Simulation summary

| crystal | symmetry | system | functional | E<sub>strained</sub> − E<sub>unstrained</sub> [meV/atom] | applied uniaxial stress (σ > 0 for tension) [GPa] |
|---|---|---|---|---|---|
| Pb<sub>2</sub>BiTaO<sub>6</sub> | R-3 | uniaxial [11-20] strain of +2% | DFT-PBE | 1.877 | 2.106 |